Computed values

| crystal | space group | case | theory | IP [eV] | lab value |
|---|---|---|---|---|---|
| MgLi<sub>2</sub>Br<sub>4</sub> | Cmmm | (201) surface, top layer MgLi2Br4, then MgLi2Br4, from the bulk band edges | HSE | 7.60 | - |
| Sc<sub>2</sub>GeS<sub>4</sub> | Pnma | (001) surface, top layer Ge, then S and S, from the bulk band edges | HSE | 5.46 | - |
| Na<sub>2</sub>UO<sub>5</sub>B | Cmcm | (001) surface, top layer a half layer of Na, then O, from the bulk band edges | r²SCAN+U | 3.84 | - |
| orthorhombic SrPbO3 | Pnma | (010) surface, ending in half a plane of O over SrO, from the bulk band edges | r²SCAN | 5.46 | - |
| Nb<sub>2</sub>Te<sub>3</sub>O<sub>11</sub> | P2<sub>1</sub>2<sub>1</sub>2 | (010) surface, top layer O, then Te, from the bulk band edges | r²SCAN | 7.64 | - |
| nitratine (sodium nitrate) | R-3c | (0001) surface, top layer a half layer of Na, then NO<sub>3</sub>, from the bulk band edges | r²SCAN | 6.15 | - |
| příbramite (copper antimony diselenide) | Pnma | (001) surface, top layer Sb, then Se, from the bulk band edges | HSE | 4.88 | CuSbSe2 (Pnma): ionisation energy 4.88 eV (hydrazine solution-processed film) |
| Ba3Sc2O5S | P4/mmm | (001) surface, ending in half a plane of S over Ba, from the bulk band edges | r²SCAN | 5.10 | - |
| GaCs<sub>6</sub>Sb<sub>3</sub> | P2<sub>1</sub>/m | (001) surface, top layer Cs, then Cs and Sb, from the bulk band edges | HSE | 1.99 | - |
| CsCoCl3·2H2O | Pcca | (001) surface, ending in 2 H over 2 Cl, from the bulk band edges | r²SCAN+U | 6.27 | - |
| MgZnMnF6 | P-31c | (10-11) surface, ending in F over F and Zn, from the bulk band edges | r²SCAN+U | 6.68 | - |
| MoAl<sub>2</sub>O<sub>6</sub> | P4<sub>2</sub>/mnm | (101) surface, top layer O, then Al, O, O and Mo, from the bulk band edges | r²SCAN | 6.89 | - |
| Ba2SrWO6 | C2/m | (11-1) surface, ending in O over SrWO2, from the bulk band edges | r²SCAN | 5.50 | - |
| CoC4N6 | Pnnm | (010) surface, ending in N over 2 C, from the bulk band edges | r²SCAN | 6.38 | - |
| ZnBa<sub>2</sub>S<sub>3</sub> | Pnma | (100) surface, top layer a half layer of Ba, then S, from the bulk band edges | HSE | 5.04 | - |
| normal spinel magnesium aluminum oxide | - | (110) surface, top layer a half layer of Al, then O, from the bulk band edges | r²SCAN | 7.28 | - |